DFT results

| Formula | Space group | Method | E$_f$ [eV atom⁻¹] |
|---|---|---|---|
| Al$_3$Cu$_2$Eu | P6/mmm | GGA-PBEsol | -0.4 |